otherwise pristine AlN(101̄0) surface, reaction Cl* + H* → HCl(g) (recombinative desorption) at two top atoms that face each other across a trough (Al-Cl and N-H), 1.23 nm² cell by HSE06-D3(BJ)//r²SCAN+rVV10 (remark: not checked against measurements) → reaction energy to the separated products 3.34 eV